| crystal | case | functional | average Al–O bond distance to the ligand [Å] | ⟨r(Al–OH2)⟩ [Å] | number of solute–outer water hydrogen bonds with the solute as donor | number of hydrogen bonds accepted from outer-sphere water molecules |
|---|---|---|---|---|---|---|
| [Al(NO3)(H2O)5]²⁺(aq) | octahedral, singlet, ligand bound by 1 O; ligand, in any protonation state: nitrate | B3LYP-D4/C-PCM with 12 explicit outer waters | 1.971 | 1.896 | 9 | 1 |